Calculated properties

## rhombohedral MgCoTi2O6 (R3, rhombohedral), under uniaxial strain of +3.6% in the [1-100] direction
HSEsol results
largest atomic spin magnetic moment: 2.705 Bohr magnetons